| crystal | space group | theory | G-modulus [GPa] | E [GPa] |
|---|---|---|---|---|
| LiPd6As | I4/mmm | DFT-r2SCAN | 48 | 132 |
| Ba2PtTe | Fm-3m | DFT-r2SCAN | 13 | 34 |
| MoGe2 | Pnma | DFT-r2SCAN | 125 | 301 |
| Ruddlesden-Popper Ca3Ti2O7 | - | r²SCAN+rVV10 | 81 | 209 |
| Ag2CdGeTe4 | I-4 | r²SCAN+rVV10 | 14 | 37 |
| BaLu2O4 | Pnma | r²SCAN+rVV10 | 72 | 185 |
| BaCaSi | Pnma | DFT-r2SCAN | 20 | 51 |
| HgZnSe2 | I-42d | DFT-r2SCAN | 21 | 56 |
| Au2TeS | Cm | DFT-r2SCAN | 10 | 26 |
| Fe4Al3Si | C2/m | DFT-r2SCAN | 114 | 252 |
| MgZr4N5 | I4/m | DFT (LDA) | 176 | 430 |
| NaBa3PdO6 | R-3c | DFT-r2SCAN | 43 | 112 |
| Fe3Pd5 | Cmmm | DFT-r2SCAN | 66 | 177 |
| MoIn31P32 | P-43m | r²SCAN+rVV10 | 33 | 86 |
| CuC6O4N6H4 | P21/c | r²SCAN+rVV10 | 12 | 31 |
| Zr4GeC2 | Cmcm | DFT-r2SCAN | 100 | 251 |